Simulation summary

TiPd4Al3 in R-3m, (11-20) surface, 6.5 Å film by HSE06 hybrid DFT -> calculated band-gap energy 0.0 eV
PbSn4S5 in I4, (100) surface, 18.3 Å film by DFT (PBEsol) -> electron affinity χ 3.5 eV